monoclinic Ga2O3, complex of Fe replacing Ga and Li replacing Ga, charge 0, spin 5/2, on the Ga site with 4 O at a mean 1.84 Å and the Ga site with 6 O at a mean 2.00 Å, about C1 symmetry, nucleus: Ga with 6 O at 1.92 to 2.09 Å, 5.61 Å from the atom with the most spin / DD-PBE0 on HSE06 geometries / e²qQ/h for ⁶⁹Ga 13.7 MHz / Voronoi atomic spin population ρ -0.006 electrons
hexagonal GaN, Ru replacing Ga, charge 0, spin 1/2, about Cs symmetry, nucleus: Ga with 4 N at 1.94 to 1.95 Å, 3.17 Å from the atom with the most spin, mean of 2 alike / PBEsol on HSE06 geometries / e²qQ/h for ⁶⁹Ga -3.77 MHz / Voronoi atomic spin population ρ 0.002 electrons